Formula	Space group	Theory	Result
KCuS	Pnma, no. 62	r2SCAN+rVV10	electron DOS effective mass 0.71 mₑ; 300 K effective density of conduction-band states N$_C$ 1.5e+19 cm⁻³; energy separation to the next conduction band 0.22 eV; effective hole mass 1.0 mₑ; hole density-of-states effective mass 7.4 mₑ; effective density of states for holes at T = 300 K 5.1e+20 cm⁻³
TaCu$_3$Po$_4$	P$\bar{4}$3m, no. 215	r2SCAN+rVV10	electron DOS effective mass 2.3 mₑ; 300 K effective density of conduction-band states N$_C$ 8.7e+19 cm⁻³; energy separation to the next conduction band 0.40 eV; effective hole mass 0.50 mₑ; hole density-of-states effective mass 0.99 mₑ; effective density of states for holes at T = 300 K 2.5e+19 cm⁻³
Rb$_4$Hf$_5$O$_{12}$	P$\bar{3}$m1, no. 164	r2SCAN	electron DOS effective mass 1.3 mₑ; 300 K effective density of conduction-band states N$_C$ 3.8e+19 cm⁻³; energy separation to the next conduction band 0.38 eV; effective hole mass 2.4 mₑ; hole density-of-states effective mass 2.9 mₑ; effective density of states for holes at T = 300 K 1.2e+20 cm⁻³
Ra$_2$BiAmO$_6$	C2/m, no. 12	r2SCAN	electron DOS effective mass 5.4 mₑ; 300 K effective density of conduction-band states N$_C$ 3.2e+20 cm⁻³; E(next same-spin CB) − E(lowest CB) 0.09 eV; effective hole mass 0.79 mₑ; hole density-of-states effective mass 0.84 mₑ; effective density of states for holes at T = 300 K 1.9e+19 cm⁻³
Li$_2$PaNpO$_6$	R$\bar{3}$, no. 148	r2SCAN	electron DOS effective mass 14 mₑ; 300 K effective density of conduction-band states N$_C$ 1.3e+21 cm⁻³; E(next same-spin CB) − E(lowest CB) 0.00 eV; exchange splitting between the conduction band minima of the two spin channels 0.48 eV; effective hole mass 5.0 mₑ; hole density-of-states effective mass 2.5 mₑ
Na$_3$PdRh$_3$S$_8$	R$\bar{3}$m, no. 166	r2SCAN	electron DOS effective mass 1.2 mₑ; 300 K effective density of conduction-band states N$_C$ 3.3e+19 cm⁻³; energy separation to the next conduction band 0.57 eV; effective hole mass 1.9 mₑ; hole density-of-states effective mass 7.4 mₑ; effective density of states for holes at T = 300 K 5e+20 cm⁻³
C10H16N4O8P2	P-1	r2SCAN+rVV10	electron DOS effective mass 10 mₑ; 300 K effective density of conduction-band states N$_C$ 8.1e+20 cm⁻³; energy separation to the next conduction band 0.06 eV; effective hole mass 8.7 mₑ; hole density-of-states effective mass 11 mₑ; effective density of states for holes at T = 300 K 8.6e+20 cm⁻³
CuMn$_2$(PO$_4$)$_3$	P$\bar{1}$, no. 2	r2SCAN+U	electron DOS effective mass 6.4 mₑ; 300 K effective density of conduction-band states N$_C$ 4.1e+20 cm⁻³; E(next same-spin CB) − E(lowest CB) 1.75 eV; exchange splitting between the conduction band minima of the two spin channels 0.60 eV; effective hole mass 30 mₑ; hole density-of-states effective mass 10 mₑ
LiGd(CO$_3$)$_2$	C2/c, no. 15	r2SCAN	electron DOS effective mass 28 mₑ; 300 K effective density of conduction-band states N$_C$ 3.7e+21 cm⁻³; E(next same-spin CB) − E(lowest CB) 0.00 eV; exchange splitting between the conduction band minima of the two spin channels 1.25 eV; effective hole mass 2.7 mₑ; hole density-of-states effective mass 1.8 mₑ
Na$_2$Sr$_3$NpO$_6$	C2/m, no. 12	r2SCAN	electron DOS effective mass 25 mₑ; 300 K effective density of conduction-band states N$_C$ 3.1e+21 cm⁻³; E(next same-spin CB) − E(lowest CB) 0.11 eV; hole density-of-states effective mass 29 mₑ; effective density of states for holes at T = 300 K 3.9e+21 cm⁻³; energy separation to the next valence band of the same spin 0.00 eV
Sr4MnN4	Pnma	r2SCAN	electron DOS effective mass 8.7 mₑ; 300 K effective density of conduction-band states N$_C$ 6.4e+20 cm⁻³; E(next same-spin CB) − E(lowest CB) 0.00 eV; effective hole mass 25 mₑ; hole density-of-states effective mass 14 mₑ; effective density of states for holes at T = 300 K 1.3e+21 cm⁻³
CsMoO(P2O7)	P21/c	r2SCAN+U	electron DOS effective mass 27 mₑ; 300 K effective density of conduction-band states N$_C$ 3.4e+21 cm⁻³; E(next same-spin CB) − E(lowest CB) 0.00 eV; effective hole mass 5.8 mₑ; hole density-of-states effective mass 11 mₑ; effective density of states for holes at T = 300 K 8.9e+20 cm⁻³
rhombohedral double perovskite Ba$_2$BiSbO$_6$	-	r2SCAN	electron DOS effective mass 0.77 mₑ; 300 K effective density of conduction-band states N$_C$ 1.7e+19 cm⁻³; energy separation to the next conduction band 2.29 eV; effective hole mass 0.81 mₑ; hole density-of-states effective mass 3.0 mₑ; effective density of states for holes at T = 300 K 1.3e+20 cm⁻³
EuPS3	P21/c	r2SCAN	electron DOS effective mass 1.1 mₑ; 300 K effective density of conduction-band states N$_C$ 2.7e+19 cm⁻³; E(next same-spin CB) − E(lowest CB) 0.08 eV; exchange splitting between the conduction band minima of the two spin channels 0.11 eV; hole density-of-states effective mass 44 mₑ; effective density of states for holes at T = 300 K 7.3e+21 cm⁻³
Tl(NH$_3$)$_2$Br	C2/c, no. 15	r2SCAN+rVV10	electron DOS effective mass 2.1 mₑ; 300 K effective density of conduction-band states N$_C$ 7.8e+19 cm⁻³; energy separation to the next conduction band 0.51 eV; effective hole mass 3.7 mₑ; hole density-of-states effective mass 7.0 mₑ; effective density of states for holes at T = 300 K 4.7e+20 cm⁻³
RbK3Tl4Cl8 (rubidium potassium thallium chloride)	R-3m, no. 166	r2SCAN+rVV10	electron DOS effective mass 0.50 mₑ; 300 K effective density of conduction-band states N$_C$ 8.9e+18 cm⁻³; energy separation to the next conduction band 0.24 eV; effective hole mass 3.0 mₑ; hole density-of-states effective mass 3.2 mₑ; effective density of states for holes at T = 300 K 1.5e+20 cm⁻³
RbAuF$_4$ (rubidium tetrafluoroaurate(III))	I4/mcm, no. 140	r2SCAN	electron DOS effective mass 7.8 mₑ; 300 K effective density of conduction-band states N$_C$ 5.5e+20 cm⁻³; energy separation to the next conduction band 0.03 eV; effective hole mass 8.1 mₑ; hole density-of-states effective mass 12 mₑ; effective density of states for holes at T = 300 K 1.1e+21 cm⁻³
Rb$_3$ICl$_2$	P$\bar{3}$m1, no. 164	r2SCAN+rVV10	electron DOS effective mass 0.41 mₑ; 300 K effective density of conduction-band states N$_C$ 6.5e+18 cm⁻³; energy separation to the next conduction band 1.40 eV; effective hole mass 3.3 mₑ; hole density-of-states effective mass 6.1 mₑ; effective density of states for holes at T = 300 K 3.8e+20 cm⁻³
TaVO$_4$	Cmmm, no. 65	r2SCAN+U	electron DOS effective mass 1.4 mₑ; 300 K effective density of conduction-band states N$_C$ 4.1e+19 cm⁻³; E(next same-spin CB) − E(lowest CB) 0.18 eV; effective hole mass 3.1 mₑ; hole density-of-states effective mass 3.0 mₑ; effective density of states for holes at T = 300 K 1.3e+20 cm⁻³
C$_{10}$H$_5$ClO$_3$	P$\bar{1}$, no. 2	r2SCAN+rVV10	electron DOS effective mass 5.5 mₑ; 300 K effective density of conduction-band states N$_C$ 3.2e+20 cm⁻³; energy separation to the next conduction band 0.05 eV; effective hole mass 8.1 mₑ; hole density-of-states effective mass 13 mₑ; effective density of states for holes at T = 300 K 1.2e+21 cm⁻³
CaAlAsO	P6$_3$mc, no. 186	r2SCAN	electron DOS effective mass 1.2 mₑ; 300 K effective density of conduction-band states N$_C$ 3.2e+19 cm⁻³; energy separation to the next conduction band 0.21 eV; effective hole mass 0.67 mₑ; hole density-of-states effective mass 1.6 mₑ; effective density of states for holes at T = 300 K 4.9e+19 cm⁻³
Tl$_2$Fe(SO$_4$)$_2$·6H$_2$O Tutton salt	-	r2SCAN+U	electron DOS effective mass 0.86 mₑ; 300 K effective density of conduction-band states N$_C$ 2e+19 cm⁻³; E(next same-spin CB) − E(lowest CB) 0.07 eV; exchange splitting between the conduction band minima of the two spin channels 0.02 eV; hole density-of-states effective mass 21 mₑ; effective density of states for holes at T = 300 K 2.5e+21 cm⁻³
C$_6$H$_4$CuNO$_2$	Fdd2, no. 43	r2SCAN+rVV10	electron DOS effective mass 2.4 mₑ; 300 K effective density of conduction-band states N$_C$ 9.6e+19 cm⁻³; energy separation to the next conduction band 0.00 eV; effective hole mass 4.9 mₑ; hole density-of-states effective mass 6.2 mₑ; effective density of states for holes at T = 300 K 3.8e+20 cm⁻³
Na$_2$CaP$_2$O$_7$ (disodium calcium diphosphate)	P$\bar{1}$, no. 2	r2SCAN	electron DOS effective mass 0.53 mₑ; 300 K effective density of conduction-band states N$_C$ 9.8e+18 cm⁻³; energy separation to the next conduction band 1.96 eV; effective hole mass 20 mₑ; hole density-of-states effective mass 22 mₑ; effective density of states for holes at T = 300 K 2.5e+21 cm⁻³